Formula  Symmetry  Method  Result  experiment
MgZn3Zr4Rh4  I4mm  MACE-MPA-0 (machine-learned potential)  Voigt–Reuss–Hill shear modulus 50.66 GPa; Hill-averaged Young's modulus 133.9 GPa; ω_max(Γ) of the simulation cell 272.3 1/cm; mixing enthalpy with respect to P4/nmm MgZrRh and P4/nmm ZnZrRh -7.436 meV/atom; isotropic Poisson ratio (VRH) 0.322; polycrystalline longitudinal elastic wave velocity v_l 4.874 km/s  -
gallium phosphide  P4_2/mnm  DFT-r2SCAN  Voigt–Reuss–Hill shear modulus 42.27 GPa; Hill-averaged Young's modulus 108.2 GPa; energy difference ΔE with respect to the zincblende phase 91.52 meV/atom; isotropic Poisson ratio (VRH) 0.280; estimated Vickers hardness (empirical correlation) 6.382 GPa  GaP (F-43m): shear modulus 56.5 GPa, Young's modulus 142 GPa, Poisson's ratio 0.31 (single crystal), Knoop hardness 945 kgf/mm² (300 K)